First-principles data

When EuFe2AsN in Cmcm is calculated with DFT-r2SCAN, the Fe–N nearest-neighbor distance is 1.85 Å, the Fe–As nearest-neighbor distance is 2.46 Å and the Eu–N nearest-neighbor distance is 2.63 Å. When tetragonal Nb2Zr5 in I4/mmm is calculated with DFT-r2SCAN, the CIELAB lightness is 78, the a* is 4, the b* coordinate in CIELAB colour space is 1 and the C* is 4.